Computed values

| formula | space group | system | functional | remark | result |
|---|---|---|---|---|---|
| TiAlN2 | I41/amd | interstitial Be, an ordered alloy | r2SCAN meta-GGA | - | Be Bader charge 1.65 e; magnetic moment on the Be atom 0 Bohr magnetons; relaxation volume 9.2 Å³; shortest Be-N interatomic distance 1.67 Å; shortest Be-Al interatomic distance 2.09 Å; shortest Be-Ti interatomic distance 2.10 Å |
| Co | Fm-3m | kink in the B step (close-packed, with a triangular microfacet) on the (111) surface, unreconstructed, from the vicinal (9 11 5) surface with kinks 6.1 Å apart and terraces 7.1 Å wide | LDA on rescaled PBEsol geometries | the same calculation in r2SCAN+rVV10 missed its lab check | energy cost of forming a single kink 283 meV; average distance between independent, thermally generated kinks as estimated at 25 °C 7600 nm; average distance between independent, thermally generated kinks as estimated at 200 °C 130 nm; average distance between independent, thermally generated kinks as estimated at 400 °C 16 nm |
| amorphous In-Zn oxide (In:Zn = 5:1) | - | O atom (of a hydroxyl; neighbours In at 2.17 Å (which has 5 O), In at 2.30 Å (5 O), In at 2.36 Å (5 O); H at 0.970 Å; 0.97 Å from the defect) at two interstitial H from a split H2 (charge 0; as one H on metal and a hydroxyl; the metals nearest to either H are In at 1.8 Å, Zn at 2.3 Å, Zn at 2.4 Å, In at 2.8 Å and In at 2.8 Å) | LAK ΔSCF on r²SCAN geometries | a learned potential made the glass | O 1s chemical shift in binding energy, referenced to the average of all O sites in the defect-free film 2.47 eV |
| Σ3 (112)[1-10] symmetric tilt CSL boundary in CsCl-type IrAl with Ir substituted by Zn | - | replacing Ir at the most open boundary site, coverage of one solute atom per 0.88 nm² | r2SCAN meta-GGA | not checked against measurements | segregation energy E_seg (zero: solute substituting in bulk IrAl, negative: bound) 0.35 eV |
| one adsorbed Au atom on an Al(110) substrate | - | - | transition-state theory on r²SCAN+rVV10 | this method missed its lab check on barriers; the prefactor is assumed, and may be tenfold off | k_ex per path, adatom ↔ surface atom (T = 25 °C) 29000 s⁻¹; k_ex per path, adatom ↔ surface atom (T = 100 °C) 1.1e+06 s⁻¹; k_ex per path, adatom ↔ surface atom (T = 250 °C) 7.2e+07 s⁻¹; k_ex per path, adatom ↔ surface atom (T = 400 °C) 7.2e+08 s⁻¹ |
| H/Si(100)-(2×1) at 1 ML coverage (one H on each dimerized Si) | - | band of the antisymmetric deformation of CH3 bonded to O (4 modes per cell) at the reacting site after the step Si-H* + SiPh(OMe)3 → Si-SiPh(OMe)2* + MeOH, simulation cell of 1.2 nm² | DFT (PBEsol) | the product may have lower forms | intensity-weighted band centre (harmonic) 1415 cm-1 |
| B1 MgO | - | Ag substitutional on Mg, total magnetic moment 1 μB for q = 0 and 0 μB for q = -1 | HISS | this method missed its lab check | (0/-) CTL above the VBM 3.19 eV; (0/-) CTL below the CBM 4.62 eV |
| reaction SiH3CH3* → CH3* + SiH3* on Si-terminated CoSi2(111) precovered with 1.3 iPr-amd per nm² | - | 1.49 nm² cell, iPr-amd: N,N'-diisopropylacetamidinate | rev-vdW-DF2 | this method missed its lab check on clean surfaces' barriers; the clean surface's cell may differ in width; it binds differently on the clean surface | ΔE_TS relative to the clean surface (gas-phase reference for both) 0.08 eV |
| amorphous Ga-Zn oxide (Ga:Zn = 2:1) | - | O atom (bonded to 2 Ga and 1 Zn; to 2 Ga without the defect; 2.66 Å from the defect) at interstitial H (charge -1; as H on metal; nearest metals Zn at 1.6 Å, Ga at 1.8 Å, Ga at 2.9 Å, Zn at 3.1 Å and Zn at 3.2 Å) | r2SCAN meta-GGA | not checked against measurements; a learned potential made the glass; usually not the lowest form at this charge; without the cell's charged background, about 0.2 eV higher per unit of positive charge; with the core hole its sign may differ | O 1s BE shift (initial state only) vs. mean O BE of the defect-free film -0.32 eV; defect-induced initial-state shift in the O 1s binding energy of the same atom 0.05 eV |
| cubic Mo3Si | Pm-3n | Ar bound to the Si vacancy | r²SCAN+rVV10 on rescaled r²SCAN geometries | not checked against measurements; the small cell strains the interstitial, raising its energy | log10 of the vacancy concentration per host atom required to trap 50% of the Ar at 100 °C -94.5; log10 of the vacancy concentration per host atom required to trap 50% of the Ar at 400 °C -53.0; log10 of the vacancy concentration per host atom required to trap 50% of the Ar at 800 °C -33.8 |
| monoclinic Al7BN8 | Cm | Li substitutional on B, alloy with an ordered atomic arrangement | r2SCAN meta-GGA | - | Bader charge of the Li atom in charge state +4 0.88 e; Bader charge of the Li atom in charge state -2 0.88 e |
| In-Ga-O in the amorphous phase (In:Ga at. ratio 1:1) | - | Ga atom (bonded to 5 O; 3.03 Å from the defect) at interstitial H (charge -1; as a hydroxyl; nearest metals Ga at 2.4 Å, In at 2.7 Å, In at 2.8 Å, Ga at 3.0 Å and Ga at 3.1 Å) | HSE06 on r²SCAN geometries | such values missed their lab check; a learned potential made the glass; it may ionize in a larger cell; metals trap two of the electrons, and in HSE06 such forms are almost never as stable as charge +1 | ⁷¹Ga quadrupole coupling C_Q (eQV_zz/h) 21.0 MHz |